Computed values

Compound, Theory, Remark, Optical relative permittivity ε_opt, ε(0)
a-Al₀.₅₅Si₀.₄₅O₁.₇₂₅, r²SCAN+rVV10, a learned potential made the glass, 2.50, 6.28
a-Ge₀.₂₆As₀.₃₈Se₀.₃₆, r²SCAN+rVV10, a learned potential made the glass, 10.7, 14.9
a-La₀.₄₁Al₀.₂₈Hf₀.₁₇Si₀.₁₄O₁.₆₅₅, r²SCAN+rVV10, a learned potential made the glass, 3.63, 15.8
a-In₀.₆₂Ga₀.₃₈O₁.₅, r²SCAN+rVV10, a learned potential made the glass, 4.20, 15.1
amorphous Hf39Zr36La25 oxynitride with 40% N, r²SCAN+rVV10, a learned potential made the glass, 5.63, 27.1
"amorphous silicon-carbon (90 at.% Si and 10 at.% C, 2.368 g/cm3)", r²SCAN+rVV10, a learned potential made the glass, 17.1, 18.3
a-Sc₀.₄₆Al₀.₃₃La₀.₂₁O₁.₅, r²SCAN+rVV10, a learned potential made the glass, 3.83, 17.9
a-Hf₀.₇₉La₀.₂₁O₁.₈₉₅, r²SCAN+rVV10, a learned potential made the glass, 4.29, 20.4
a-Zn₀.₆₇Sn₀.₃₃O₁.₃₃, r²SCAN+rVV10, a learned potential made the glass, 4.30, 14.7
a-Si₀.₁₆Sb₀.₂Se₀.₆₄, r²SCAN+rVV10, a learned potential made the glass, 7.12, 13.1
a-In₀.₉₂Sn₀.₀₈O₁.₅₄, r²SCAN+rVV10, a learned potential made the glass, 4.56, 15.5
"a-SiYOxNy (Si:Y = 72:28, O:N = 48:52)", r²SCAN+rVV10, a learned potential made the glass, 3.78, 11.4
a-Zn₀.₅₈Ga₀.₂₂W₀.₂O₁.₅₁, r²SCAN+rVV10, a learned potential made the glass, 3.75, 12.3
a-Zn₀.₇₄W₀.₂In₀.₀₆O₁.₄₃, r²SCAN+rVV10, a learned potential made the glass, 3.92, 13.5
a-Hf₀.₆₉Lu₀.₂₄Zr₀.₀₇O₁.₈₈, r²SCAN+rVV10, a learned potential made the glass, 4.28, 18.9
a-Si₀.₇₃Ca₀.₂₇O₁.₇₃, r²SCAN+rVV10, a learned potential made the glass, 2.46, 6.34
amorphous Ta62Si38 oxide, r²SCAN+rVV10, a learned potential made the glass, 3.39, 11.6
a-Sn₀.₇₉Ga₀.₂₁O₁.₈₉₅, r²SCAN+rVV10, a learned potential made the glass, 4.30, 15.3
amorphous In74Si26 oxide, r²SCAN+rVV10, a learned potential made the glass, 3.79, 13.1
a-Si₀.₇₄B₀.₂₆O₁.₈₇, r²SCAN+rVV10, a learned potential made the glass; the cells have voids, 2.17, 3.80
a-In₀.₁₆P₀.₁₂Te₀.₇₂, r²SCAN+rVV10, a learned potential made the glass, 15.0, 32.5
amorphous Ga43Sn26In25W6 oxide, r²SCAN+rVV10, a learned potential made the glass, 4.05, 15.0
a-Si₀.₀₈Te₀.₁₄Se₀.₇₈, r²SCAN+rVV10, a learned potential made the glass, 7.90, 12.1
a-Ge₀.₃In₀.₂₉Sn₀.₂₉Zn₀.₁₂O₁.₇₃₅, r²SCAN+rVV10, a learned potential made the glass, 3.95, 12.9
a-Si₀.₆La₀.₄O₁.₈, r²SCAN+rVV10, a learned potential made the glass, 3.07, 13.0
a-Ti₀.₅₆Zr₀.₄₄O₂, r²SCAN+rVV10, a learned potential made the glass, 5.29, 27.6
a-In₀.₇₁Ga₀.₂₃Sn₀.₀₆O₁.₅₃, r²SCAN+rVV10, a learned potential made the glass, 4.33, 17.0
a-Al₀.₉₂Zr₀.₀₈O₁.₅₄, r²SCAN+rVV10, a learned potential made the glass, 2.99, 10.5
a-Hf₀.₅₉Al₀.₄₁O₁.₇₉₅, r²SCAN+rVV10, a learned potential made the glass, 3.88, 17.7
amorphous Si79Al21 oxynitride with 13% N, r²SCAN+rVV10, a learned potential made the glass; the cells have voids, 2.51, 5.23
a-Zn₀.₇₅In₀.₁₇Sn₀.₀₈O₁.₁₇, r²SCAN+rVV10, a learned potential made the glass, 4.38, 14.2
a-B₀.₀₅C₀.₉N₀.₀₅ (3.092 g/cm3), r²SCAN+rVV10, a learned potential made the glass, 8.72, 9.58